Simulation summary

r²SCAN gives the Ru(0001)/Ti(0001) coincidence interface with a solute W atom (1 solute per 1.01 nm², 16:13 surface unit cell match, twist angle 13.9°, Ti strain 2.2% and 2.2%) (remark: this method missed its lab check; an idealized interface, with no sites tried inside the Ti; the conductor would break within itself first) a Δ(2γ_int) per solute atom in the Rice-Wang model, solute on the Ru fracture surface (negative = embrittling) of -0.35 eV and a change in work of separation per unit area (solute on the Ru fracture surface) of -0.06 J/m2.

PBEsol gives Pd at the Σ3 (110) twist grain boundary in bcc Mo (one solute atom per 0.84 nm²) (remark: only its sign in r2SCAN was checked against measurements) a ΔW_sep per solute atom (Rice-Wang), solute at the most stable site of either fracture surface, negative for embrittlement of -0.67 eV.

RPBE predicts that Cl substituting for Si at the coincidence interface of Si-terminated CoSi2(111) with N-terminated wurtzite AlN(000-1) (interfacial solute density of one atom per 1.10 nm², 9:13 surface cells in coincidence at 13.9°, AlN side strained by 0.7% and 0.7%) (remark: the same calculation in r2SCAN missed its lab check; an idealized interface, with no sites tried inside the AlN; the conductor would break within itself first) has a Rice-Wang embrittlement energy per solute atom, signed negative for embrittlers and positive for cohesion enhancers, solute ending up on the CoSi₂ fracture surface of -1.58 eV.

RPBE predicts that Mo-decorated (21-31) twin boundary in hcp Ru (one segregated atom for every 0.93 nm² of boundary) (remark: only its sign in r2SCAN was checked against measurements) has a change in Griffith work of interfacial separation per solute atom (Rice-Wang, negative if embrittling), solute kept at the site where cleavage finds it of 0.21 eV.

PBEsol gives Mo at the coincidence interface of Ru(0001) with bcc Ta(110) (one solute atom per 0.76 nm², matched at 6:5 surface cells, rotated by 19.5°, Ta strained by 0.2% and -1.8%) (remark: the same calculation in r2SCAN missed its lab check; an idealized interface, with no sites tried inside the Ta; the conductor would break within itself first) a Δ(2γ_int) per solute atom in the Rice-Wang model, solute on the Ru fracture surface (negative = embrittling) of -0.23 eV.

r²SCAN predicts that S substituting for Al at the coincidence interface of Al₃Sc(111) with Ta-terminated WC-type TaN(0001) (interfacial solute density of one atom per 0.87 nm², 1:4 surface cells in coincidence at 0°, TaN side strained by -1.6% and -1.6%) (remark: this method missed its lab check; an idealized interface, with no sites tried inside the TaN; the host has moments that may be an artifact; the conductor would break within itself first) has a Rice-Wang embrittlement energy per solute atom, signed negative for embrittlers and positive for cohesion enhancers, solute ending up on the Al₃Sc fracture surface of -1.57 eV and a solute-induced change in the work of separation per unit area, with the solute left on the Al₃Sc fracture surface of -0.29 J/m2.

r²SCAN predicts that B_i at the Al₃Sc(111)/TiN(111) CSL interface (N-terminated TiN) (interfacial solute density of one atom per 0.87 nm², 1:4 surface cells in coincidence at 0°, TiN side strained by -3.4% and -3.4%) (remark: this method missed its lab check; an idealized interface, with no sites tried inside the TiN; the conductor would break within itself first) has a Rice-Wang embrittlement energy per solute atom, signed negative for embrittlers and positive for cohesion enhancers, solute ending up on the TiN fracture surface of -4.20 eV and a solute-induced change in the work of separation per unit area, with the solute left on the TiN fracture surface of -0.78 J/m2.

RPBE gives interfacial P in the Mo(110)/Ti-TiN(111) coincidence interface (Ti-terminated TiN) (interfacial solute density of one atom per 0.98 nm², 14:13 surface cells in coincidence at 0.8°, TiN side strained by 0.2% and -2.7%) (remark: the same calculation in r2SCAN missed its lab check; an idealized interface, with no sites tried inside the TiN) a Rice-Wang embrittlement energy per solute atom, signed negative for embrittlers and positive for cohesion enhancers, solute ending up on the TiN fracture surface of -1.40 eV.